DFT results

r2SCAN run on La-Mg-Ru compound La4MgRu (F-43m) finished: principal EFG component Vzz at the Mg site = -0.27 ×10²¹ V/m², asymmetry parameter of the electric field gradient at Mg = 0.00, Mg quadrupolar coupling constant CQ (absolute value) = 1.31 MHz, highest Mg NQR frequency = 0.393 MHz, principal EFG component Vzz at the Ru site = 6.60 ×10²¹ V/m², asymmetry parameter of the electric field gradient at Ru = 0.00